[r²SCAN] HfPtO₄ (No. 109): softest optical mode frequency at q = 0 (negative if unstable) = 87.25 cm^-1
[GGA-PBEsol] In₂SnS₅ (No. 1): softest optical mode frequency at q = 0 (negative if unstable) = 39.83 cm^-1, orientationally averaged electronic relative permittivity εr,∞ = 5.945, zero-frequency electronic refractive index (directional average) = 2.438
[GGA-PBEsol] magnesium germanium phosphide (No. 122): softest optical mode frequency at q = 0 (negative if unstable) = 98.66 cm^-1
[SG4] ordered Ba₀.₅Ca₀.₅As (No. 187), -1% uniaxial strain along [1-100]: softest optical mode frequency at q = 0 (negative if unstable) = 94.82 cm^-1
[r²SCAN] In4GaP2Sb3 (R3m), -1% biaxial strain in the (0001) plane: strain perpendicular to the (0001) plane = 0.558 %
[PET-OMat-S (machine-learned potential)] CuBiTiS₄ (No. 74): Voigt–Reuss–Hill shear modulus = 33.33 GPa, isotropic Young's modulus in the Voigt–Reuss–Hill (VRH) scheme = 85.59 GPa, Poisson's ratio (Hill) = 0.284, longitudinal wave velocity of the polycrystalline aggregate = 4.687 km/s, vt (polycrystal) = 2.575 km/s, Debye temperature from elastic wave velocities = 308.9 K
[GAM] Co₂Al₂PbSi (No. 74): calculated band gap = 0.0 eV
[r²SCAN+SOC] Ca₂AgSn (No. 225): DOS within ~0.2 eV of EF = 0.403 states/eV per atom, ⟨vF⟩ = 5.838 10⁵ m/s
[MACE-MPA-0+D3(BJ) (machine-learned potential)] PtSn₂S₅Se (No. 156): average volume per atom = 22 Å^3/atom
[LDA] MgZn₃TeS₂Se (No. 38): ΔHf = -0.8 eV per atom
[LDA] AgGa₃As₂Te₂ (No. 115): softest optical mode frequency at q = 0 (negative if unstable) = 28.75 cm^-1
[r²SCAN] BaLa2Ga3 (P4/mmm), on the lattice of CaLa2Ga3: DOS within ~0.2 eV of EF = 0.678 states/eV per atom
[GGA-PBEsol] Sc₄In₂GaN₇ (No. 160) (remark: without LO-TO splitting): top zone-centre optical mode = 642 cm^-1
[HSE] Co₂Zn₂Ge (No. 164): average volume per atom = 13 Å^3/atom
[optB86b-vdW] In₄AlSb₃P₂ (No. 8), +1% biaxial strain in the (001) plane: E_strained − E_unstrained = 1.303 meV/atom, half-trace of the in-plane stress tensor (compression negative) = 0.714 GPa
[HSE] ordered In₀.₇₅Al₀.₂₅Sb (No. 121): softest optical mode frequency at q = 0 (negative if unstable) = 47.88 cm^-1
[r²SCAN] Ba₂ZnF₆ (No. 164): ΔHf = -3.7 eV per atom
[r²SCAN] Mg₂ZnP₂ (No. 156): ΔHf = -0.6 eV per atom
[r²SCAN] BeZnTe₂ (No. 122): reciprocal of the direction-averaged inverse hole effective mass = 0.275 mₑ, relative energy E_rel (reference: P-4m2 structure) = -12.32 meV/atom
[LDA] Ga₃ScO₆ (No. 148) (remark: doubtful: it includes the strain energy of another functional's geometry): ΔHf = -2.4 eV per atom
[r²SCAN] CuInPbTe₃Se (No. 1), on the lattice of CuInSnTe3Se: average nearest-neighbor distance = 2.553 Å, mean bond length between the Pb site and its 4 nearest neighbours = 2.852 Å
[r²SCAN+D3(BJ)] lithium indium sulfide (No. 115): calculated min. direct gap = 2.350 eV [experimental value: LiInS2 (Pna21): band gap = 3.59 eV (298 K)]
[LC-ωPBE] InGa₅NP₄As (No. 146): ΔH_mix relative to In₆NP₄As (R3) and Ga₆NP₄As (R3) = 3.323 meV/atom
[EAM (force field)] Ta₄Cu₃AgAl₄ (No. 10) (remark: doubtful: it relaxed to a cell whose proportions differ from the given one's by over 8%): highest Gamma-point phonon wavenumber of the calculated cell = 436.6 cm^-1, ΔH_mix relative to TaCuAl (Imma) and TaAgAl (Imma) = 7.470 meV/atom